Simulation summary

We ran r2SCAN+rVV10 on AsMnO₃ in I4mm, #107 and found that its magnetic moment is 0.19 μB/atom. We ran PBE+D3(BJ) on VZr₃SSe₇ in P3m1, #156 (on the lattice of HfZr3SSe7) and found that its magnetic moment is 0.09 μB/atom. When AuFe in R3̄m, #166 is calculated with LDA, the magnetic moment is 1.40 μB/atom. We ran PBE+U on Cs₂Rb₂Co₂O₅ in C2/c, #15 and found that its magnetic moment is 0.00 μB/atom. When CoPtCu in P3m1, #156 is calculated with PBE, the magnetic moment is 0.65 μB/atom. When GdRu₃ in Pm3̄m, #221 is calculated with LDA, the magnetic moment is 1.59 μB/atom. When MnFe₂Ni₃ in P2/m, #10 is calculated with PBEsol, the magnetic moment is 1.47 μB/atom. When Co₂HfPt₂ in I4/mmm, #139 is calculated with PBE, the magnetic moment is 0.64 μB/atom. When a 2D slab of VPtS₂Se₂ is calculated with HSE06, the magnetic moment is 0.22 μB/atom. We ran r²SCAN on Nb₃Co₃GeSi₂ in P6̄, #174 and found that its magnetic moment is 0.23 μB/atom. When FeNbTe2Se2 in P-6m2 is calculated with LDA (VWN), the magnetic moment is 0.27 μB/atom. When MnZn3SeTe3 in Amm2 is calculated with HSE06, the magnetic moment is 0.62 μB/atom.